Computed values

With transition-state theory on optB88-vdW//r2SCAN+rVV10, we obtain for the reaction HfCp(NMe2)3 → C11H22HfN3* + H* (by C-H scission; HfCp(NMe2)3 = (cyclopentadienyl)tris(dimethylamido)hafnium) at a full inhibitor layer of N,N-dimethylaniline (bound by PhNMe2 → C8H10N* + ½ H2; 2.0 per nm²) on clean tungsten (110) surface (at a gas pressure of 10 Pa, in a 1.48 nm² simulation cell) (remark: not checked against measurements; a product has no bond to the surface, and might desorb; with estimated vibrations) a log10 of the reverse rate constant in s⁻¹ (250 °C) of 5.5.
With transition-state theory on optB88-vdW//r2SCAN+rVV10, we obtain for the reaction MoO2Cl2 → MoOCl2* + O* at a full inhibitor layer of ethanol (bound by EtOH → C2H5O* + ½ H2; 5.7 per nm²), less one molecule per cell, on bare Ru(0001) (1.57 nm² cell, gas at 10 Pa) (remark: not checked against measurements; from a constrained structure, not a true saddle; its electronic state is in doubt; the inhibitors move aside, over an unknown barrier; the rate leaves out the wait in a deeper state, so may be far too fast; the top may be a constrained point on the way into the layer; with estimated vibrations) a log10 of the reverse rate constant in s⁻¹ (400 °C) of 0.5.
With transition-state theory on rev-vdW-DF2//r2SCAN+rVV10, we obtain for the reaction OH* + BuCCH → C6H9* + H2O (BuCCH = 1-hexyne) on a-Al2O3 slab with 7.2 surface OH per nm² (at a gas pressure of 10 Pa, in a 1.11 nm² simulation cell) (remark: this method missed its lab check on sticking probabilities; one patch of a glass that a learned potential made; the slab has a lower form) a log10 of the reverse rate constant in s⁻¹ (250 °C) of 12.7 and a log10 of the reaction probability per collision (250 °C) of -15.8.
With transition-state theory on rev-vdW-DF2//r2SCAN+rVV10, we obtain for the reaction [C4H7O]* + MoCl5 → Cl* + [C4H7O]MoCl4* at a full inhibitor layer of butanal (bound by butanal → C4H7O* + ½ H2; 5.6 per nm²) on clean (100) surface of TiN (at a gas pressure of 10 Pa, in a 1.78 nm² simulation cell) (remark: not checked against measurements; each molecule is taken to wait as the bound ion; from a constrained structure, not a true saddle; other bonds change too; the top may be a constrained point on the way into the layer; with estimated vibrations) a log10 of the reverse rate constant in s⁻¹ (400 °C) of -5.4.